First-principles data

With hybrid DFT (HSE06), we obtain for an O vacancy (charge +1; the missing O was bonded to 2 Ga and 1 Zn; nearest metals Ga at 1.7 Å, Ga at 1.8 Å, Zn at 3.3 Å, Ga at 3.9 Å and In at 3.9 Å) in reduced-density amorphous InGaZnO4 (ρ = 5.24 g cm⁻³) (remark: not checked against measurements; a learned potential made the glass) a relative energy E_rel (zero at the mean of the two neighboring charge states, positive for a never-stable form) of 0.41 eV.